Simulation summary

[r²SCAN molecular dynamics] bare α-quartz SiO2(0001), closed by siloxane bridges, recoil ejection of Si from the surface, single trajectory, Si bonded to 4 O atoms of the slab and 0.63 Å lower than the highest atom, given 26.31 eV of kinetic energy along the outward normal, 1.44 nm² supercell, T = 0 K: mag. moment on the Si (atomic spheres, 37.79 fs) = 0.29 μB, mag. moment on the Si (atomic spheres, 48.19 fs) = 0.35 μB, mag. moment on the Si (atomic spheres, 58.22 fs) = 0.38 μB, mag. moment on the Si (atomic spheres, 71.94 fs) = 0.47 μB, mag. moment on the Si (atomic spheres, 84.36 fs) = 0.48 μB
[r²SCAN molecular dynamics] amorphous Si3N4 with NH2 and NH (rearranged configuration), recoil ejection of Si from the surface, single trajectory, Si bonded to 4 N atoms of the slab and 3.29 Å lower than the highest atom, given 19.35 eV of kinetic energy along the outward normal, 1.16 nm² supercell, T = 0 K (remark: a learned potential made the glass): mag. moment on the Si (atomic spheres, 46.57 fs) = 0.33 μB, mag. moment on the Si (atomic spheres, 58.57 fs) = 0.45 μB, mag. moment on the Si (atomic spheres, 73.53 fs) = 0.54 μB, mag. moment on the Si (atomic spheres, 89.9 fs) = 0.55 μB